Calculated properties

We ran HSE06 on Cs₅Te₃ (No. 87) and found that its calculated band gap is 1.2 eV.